Computed values

DFT (PBEsol) run on hexagonal Ga₂La [P6/mmm] finished: shear modulus G = 57 GPa, modulus of elasticity = 136 GPa
DFT (r2SCAN) run on tetragonal Pt₇TbGe₂ [I4/mmm] finished: shear modulus G = 63 GPa, modulus of elasticity = 170 GPa
DFT (r2SCAN) run on orthorhombic HfP₄O₁₂ [Pbcn] finished: shear modulus G = 18 GPa, modulus of elasticity = 36 GPa
DFT (LDA) run on cubic Ta₃HfC₄ [Pm-3m] finished: shear modulus G = 237 GPa, modulus of elasticity = 575 GPa
r2SCAN+D4 run on AsSe2 [C2] finished: shear modulus G = 8 GPa, modulus of elasticity = 21 GPa
DFT (r2SCAN) run on triclinic MoSn₇O₁₆ [P-1] finished: shear modulus G = 105 GPa, modulus of elasticity = 273 GPa
r2SCAN+rVV10 run on elpasolite LaLiCs₂Cl₆ [Fm-3m] finished: shear modulus G = 12 GPa, modulus of elasticity = 32 GPa
r2SCAN+rVV10 run on rhombohedral GeSb₂Se₄ [R-3m] finished: shear modulus G = 26 GPa, modulus of elasticity = 64 GPa
DFT (r2SCAN) run on trigonal Ga₇Y₂ [P-3m1] finished: shear modulus G = 32 GPa, modulus of elasticity = 86 GPa
DFT (PBEsol) run on orthorhombic V₃AsN [Cmcm] finished: shear modulus G = 81 GPa, modulus of elasticity = 217 GPa
r2SCAN+rVV10 run on monoclinic ZnLi₂GeO₄ [Pc] finished: shear modulus G = 45 GPa, modulus of elasticity = 116 GPa
DFT (r2SCAN) run on Ag2GaAlO4 [P-3m1] finished: shear modulus G = 55 GPa, modulus of elasticity = 148 GPa
DFT (r2SCAN) run on orthorhombic Ba₂GeN [Pnma] finished: shear modulus G = 21 GPa, modulus of elasticity = 52 GPa
DFT (r2SCAN) run on Co3Pd5 [Cmmm] finished: shear modulus G = 71 GPa, modulus of elasticity = 189 GPa
DFT (LDA) run on hexagonal Pt₃Pd₂La [P6/mmm] finished: shear modulus G = 79 GPa, modulus of elasticity = 210 GPa
r2SCAN+rVV10 run on tetragonal Mg₂Na₃F₇ [I4/mmm] finished: shear modulus G = 41 GPa, modulus of elasticity = 102 GPa
DFT (r2SCAN) run on rhombohedral OsAl₁₅Mg₈O₃₂ [R-3m] finished: shear modulus G = 102 GPa, modulus of elasticity = 261 GPa
DFT (r2SCAN) run on rock-salt HfN [Fm-3m] finished: shear modulus G = 166 GPa, modulus of elasticity = 416 GPa [expt.: shear modulus 141 GPa (isotropic average), Young's modulus 420 GPa (ceramic, 298 K, 5% porosity)]
r2SCAN+U run on triclinic TiZr₇Fe₈Ca₁₂Si₄O₄₈ [P-1] finished: shear modulus G = 66 GPa, modulus of elasticity = 169 GPa
r2SCAN+rVV10 run on hexagonal Bi₃Ca₂Sr₃ [P6₃/mcm] finished: shear modulus G = 24 GPa, modulus of elasticity = 58 GPa
DFT (r2SCAN) run on monoclinic La₆P₂Se₃S [C2/m] finished: shear modulus G = 42 GPa, modulus of elasticity = 106 GPa
r2SCAN+rVV10 run on orthorhombic Sn₇CoLa₃ [Amm2] finished: shear modulus G = 39 GPa, modulus of elasticity = 99 GPa
DFT (r2SCAN) run on monoclinic Cr₇Zr₆ [C2/m] finished: shear modulus G = 35 GPa, modulus of elasticity = 92 GPa
DFT (r2SCAN) run on orthorhombic Ga₃Ca₂ [Cmcm] finished: shear modulus G = 17 GPa, modulus of elasticity = 44 GPa